Calculated properties

| Compound | Space group | Case | Theory | Remark | Result |
|---|---|---|---|---|---|
| AlB5P5As | #6 | - | DFT-r2SCAN | - | minimum first-shell distance around P 1.966 Å; maximum first-shell P–neighbour separation r_max 2.264 Å |
| ZrVNi2Ge4 | #99 | - | DFT-HSE06 | doubtful | V/N 15 Å³/atom |
| Hf2TiNi | #99 | - | DFT-PBEsol | - | bulk resistivity at room temperature 56 μΩ cm |
| CdPdAu6 | #139 | - | DFT-r2SCAN | - | wavenumber of the lowest-lying optical phonon at the Brillouin zone centre (negative if imaginary) 50.69 cm⁻¹ |
| ZrTiTe4 | #10 | at 1.5 GPa | HSE06+D3(BJ) | without LO-TO splitting | top zone-centre optical mode 290 cm⁻¹ |
| RaB2H6 | #160 | - | DFT-HSE06 | - | average electron effective mass 0.89 mₑ |
| Rh2Cu3 | #166 | - | LDA (VWN) | - | density of states within about 0.2 eV of the Fermi energy 1.461 states/eV per atom; DOS spin polarization near EF -19.04 %; max. atomic spin moment ms 0.438 μB |
| MgAg5 | P-62m | - | DFT (LDA) | - | computed bandgap 0.0 eV |
| InAl5N4Sb2 | R3 | - | PET-OMat-S (machine-learned potential) | - | elastic tensor component C44 22.02 GPa; Hill-averaged Poisson ratio 0.315; longitudinal sound velocity vl (polycrystalline) 5.433 km/s; shear sound speed (polycrystalline) 2.825 km/s; elastic Debye temperature θD 358.1 K |
| InGaPSb | Pm | - | PBEsol0+SOC | - | V/N 26 Å³/atom |
| Hg3ZnS2Te2 | Pmm2 | +2.4% biaxial strain in the (001) plane | DFT-HSE06 | - | computed bandgap 0.3 eV |
| RbAgI2O6 | #6 | on the lattice of RbKI2O6 | DD-RSH-CAM | - | computed bandgap 4.3 eV |
| Sc7InO12 | #6 | - | DFT-HSE06 | - | computed bandgap 4.3 eV |
| titanium monoselenide | #187 | on the lattice of TiS | HISS+SOC | without LO-TO splitting | top zone-centre optical mode 377 cm⁻¹ |
| BaSnPbO3 | #9 | - | DFT-r2SCAN | - | E_form -1.9 eV per atom |
| CrGeF6 | #148 | - | DFT-HSE06 | - | average electron effective mass 0.66 mₑ |
| Ni2CuAl | #47 | - | DFT-r2SCAN | - | incompressibility 185 GPa |
| B2 RhAl | Pm-3m | - | DFT-HSE06 | without LO-TO splitting | top zone-centre optical mode 284 cm⁻¹ |
| sodium diselenide | #2 | - | DFT-r2SCAN | - | V/N 28 Å³/atom |
| Hg4Zn2S3Se3 | #156 | - | DFT-HSE06 | - | computed minimum direct band gap 0.439 eV |
| AuPd4In | #156 | - | PET-OMAD-S (machine-learned potential) | - | V/N 16 Å³/atom |
| ZrNi6Al | P4/mmm | - | DFT-r2SCAN | - | E_form -0.4 eV per atom |
| Al4N3P | #215 | at 4 GPa | DFT-HSE06 | - | computed minimum direct band gap 0.708 eV |
| In4NPAs2 | #156 | +3% biaxial strain in the (10-10) plane | GFN1-xTB (tight binding) | - | strain energy per atom 12.02 meV per atom; mean in-plane stress (negative in compression) 2.552 GPa |
| TaB2F8 | C2/m | - | rVV10 | without LO-TO splitting | top zone-centre optical mode 1213 cm⁻¹ |
| YLuTi2N2O4 | #5 | - | DFT-r2SCAN | - | computed bandgap 1.8 eV |
| MgCd2Hg2Se5 | #160 | - | PET-OMat-S (machine-learned potential) | - | incompressibility 43 GPa |
| In3GaSe2S2 | #160 | +3% uniaxial strain along [11-20] | HSE06+D3(BJ) | - | wavenumber of the lowest-lying optical phonon at the Brillouin zone centre (negative if imaginary) 22.01 cm⁻¹ |
| Zn2GaPN4 | #82 | +3% biaxial strain in the (001) plane, other dimensions held | PET-MAD-S 1.6 (machine-learned potential) | - | strain energy per atom 23.11 meV per atom; mean in-plane stress (negative in compression) 10.93 GPa |
| ScPtAgIn | #216 | - | DFT-PBEsol | without LO-TO splitting | top zone-centre optical mode 212 cm⁻¹ |
| BeHg2ZnTe4 | #160 | -1.2% biaxial strain in the (10-10) plane | DFT-HSE06 | - | computed minimum direct band gap 0.852 eV; strain energy per atom 2.276 meV per atom; mean in-plane stress (negative in compression) -1.006 GPa |
| NaLi2Zr3Rh3Sn3 | Imm2 | - | WC | doubtful | average electron effective mass 2.34 mₑ |